At the r²SCAN level, BaRuB [P4/nmm] shows a shear elastic modulus of 17 GPa and a Young's modulus of elasticity of 43 GPa.

At the r2SCAN+rVV10 level, Y5P4S [I4/mmm] shows a shear elastic modulus of 67 GPa and a Young's modulus of elasticity of 162 GPa.

According to r²SCAN, Tm$_{2}$V$_{3}$Ge$_{4}$ [Pnma] has a shear elastic modulus of 83 GPa and a Young's modulus of elasticity of 197 GPa.

At the r²SCAN level, spinel CdMn$_{2}$O$_{4}$ shows a shear elastic modulus of 37 GPa and a Young's modulus of elasticity of 101 GPa.

According to LDA, Hf$_{6}$C [P$\bar{3}$1m] has a shear elastic modulus of 70 GPa and a Young's modulus of elasticity of 178 GPa.

According to r²SCAN, Hf3InC [Pm-3m] has a shear elastic modulus of 83.1 GPa and a Young's modulus of elasticity of 211 GPa.

At the r²SCAN level, TaPd$_{12}$In$_{3}$ [Cmmm] shows a shear elastic modulus of 62 GPa and a Young's modulus of elasticity of 166 GPa.

According to r²SCAN, BaAu$_{5}$ [P6/mmm] has a shear elastic modulus of 18 GPa and a Young's modulus of elasticity of 52 GPa.